Calculations on Fe$_{14}$CoNi (space group Cmmm, orthorhombic) with r²SCAN yield a volume of 12 Å³/atom.
With r2SCAN+rVV10 shifted to the HSE06 gap, we obtain for Cs$_{2}$MnPo$_{2}$ (space group Ibam, orthorhombic) a n$_{∞}$ of 2.26, an electronic dielectric constant of 5.11, a 589 nm refractive index of 2.49, a long-wavelength birefringence of 0.135, a 589 nm birefringence of 0.206 and a photon energy at which the direct absorption coefficient reaches 1 μm⁻¹ of 2.60 eV.
With r2SCAN shifted to the HSE06 gap, we obtain for ErAcO$_{3}$ (space group Pnma, orthorhombic) a n$_{∞}$ of 1.99, an electronic dielectric constant of 3.95, a 589 nm refractive index of 2.02, a long-wavelength birefringence of 0.029, a 589 nm birefringence of 0.031 and an Abbe value of 44.
With r²SCAN, we obtain for NbCo$_{4}$Pt (space group F$\bar{4}$3m, cubic) a formation enthalpy of -0.2 eV/atom.